Calculated properties

GGA-PBEsol gives Y2LuAlS6 [R3] (with the lattice vectors of Y2ScAlS6) a static permittivity of 16.

GGA-PBEsol gives KBeSb [P6$_{3}$/mmc, hexagonal] (remark: doubtful) a static permittivity of 11.

r2SCAN+D4 predicts that NaIO$_{3}$ [R3m, rhombohedral] has a static permittivity of 7.

GGA-PBEsol predicts that K$_{3}$RbPd$_{2}$H$_{4}$ [Amm2, orthorhombic] (remark: doubtful) has a static permittivity of 10.

r2SCAN+D4 predicts that ordered Hg$_{0.2}$Zn$_{0.8}$S [I-4m2, tetragonal] has a static permittivity of 12.

GGA-PBEsol predicts that CsAuCdSe2 [Cmme] has a static permittivity of 11.

GGA-PBEsol predicts that chalcopyrite MgSiP$_{2}$ (under uniaxial strain of -1% in the [110] direction) (remark: doubtful) has a static permittivity of 11.

r²SCAN predicts that 2H-AlN (applied [0001]–[11-20] shear of +1.12%) has a static permittivity of 8. Experiment gives unstrained AlN (wurtzite, P63mc) a static permittivity of 8.8.

r2SCAN+D3(BJ) predicts that CsScTe$_{2}$ [P6$_{3}$/mmc, hexagonal] has a static permittivity of 14.

GGA-PBEsol gives Rb2PdAs2 [Cmcm] (remark: doubtful) a static permittivity of 13.

r²SCAN gives LaS$_{2}$ [C2/m, monoclinic] (in the unit cell of LaSe$_{2}$) a static permittivity of 23.

GGA-PBEsol gives PoGa$_{2}$S$_{4}$ [I4/m, tetragonal] a static permittivity of 14.